Simulation summary

Experimentally, undoped AlN (zinc blende, F-43m) has a band gap of 5.34 eV (indirect). Within HSE06, a neutral Al vacancy in AlN [F-43m] (32-atom cell) is found to have a calculated largest eigenvalue gap in the neighborhood of the Fermi level of 2.213 eV, a calculated E_LUMO − E_HOMO of 1.357 eV, a net spin magnetic moment per cell of 3 μB and a largest single-site spin moment (m_max) of 0.471 μB.
The neutral Mg self-interstitial (Mg(i)) in cubic MgRbH3 (40-atom cell) was studied in PBE0@PBE, where its calculated largest eigenvalue gap in the neighborhood of the Fermi level equals 2.155 eV and its calculated E_LUMO − E_HOMO equals 1.840 eV.